Calculated properties

Task: estimate the r2SCAN result for an O atom (bonded to 2 In and 2 Ga; 3.99 Å from the defect) at an O vacancy holding two H (charge +2; as one H on metal and a hydroxyl; the missing O was bonded to 2 In and 1 Zn; nearest metals In at 2.0 Å, In at 2.3 Å, Zn at 2.7 Å, Ga at 3.4 Å and Ga at 3.6 Å) in a-InGaZnO4 (remark: such values missed their lab check; a learned potential made the glass; the structure isn't a minimum in HSE06).
Answer: C_Q(¹⁷O) -1.66 MHz and ηQ 0.54